CaVO2H in P4/mmm, tetragonal was studied in BLYP (remark: not the ground state; doubtful), where its lowest zone-center optical phonon frequency (negative if imaginary) equals 143.8 cm⁻¹.
Cs2POF5 in I4mm, tetragonal was studied in SevenNet-l3i5 (machine-learned potential), where its incompressibility equals 16 GPa.
Within PET-MAD-S 1.6 (machine-learned potential), RhPtZnGa in Pmmm (remark: without LO-TO splitting) is found to have a highest Γ-point phonon frequency of 227 cm⁻¹.
VRuCoSi3 in R3m, rhombohedral was studied in r²SCAN+rVV10, where its formation enthalpy equals -0.33 eV/atom.
MgGaAlSeS2Te in P1 (-1.6% biaxial strain in the (001) plane) was studied in PBEsol, where its atomic volume equals 24.6 Å³ per atom.
Zr2WAu in Fm-3m, cubic was studied in PBEsol, where its lowest zone-center optical phonon frequency (negative if imaginary) equals 115.2 cm⁻¹.
Within HSEsol, NbRu4Zn2Ge in P4/mmm is found to have a computed energy gap of 0.00 eV.
TiSi3C4 in Amm2, orthorhombic was studied in PBEsol, where its modulus of rigidity (Hill average) equals 113.7 GPa, its Hill-averaged Young's modulus equals 287.4 GPa, its VRH Poisson's ratio equals 0.264, its longitudinal sound velocity vl (polycrystalline) equals 10.20 km s⁻¹ and its vt (polycrystal) equals 5.777 km s⁻¹.
K2P2SO5 in Imm2, orthorhombic was studied in PBEsol, where its formation enthalpy equals -1.91 eV/atom.
Within PET-OMat-S (machine-learned potential), Sc2NbZn in P4/mmm, tetragonal (under biaxial strain of -3.6% in the (100) plane, other dimensions fixed) is found to have a strain energy Es of 33.37 meV atom⁻¹ and an average in-plane stress (tensile positive) of -8.119 GPa.
Within M05, La2Br4ICl in Amm2, orthorhombic (sheared by +1.2% between the [010] and [100] axes) is found to have a computed lowest direct band-gap energy E_dir of 4.350 eV.
Within PBEsol, Sc2O in P-3m1, trigonal is found to have a formation enthalpy of -2.04 eV/atom.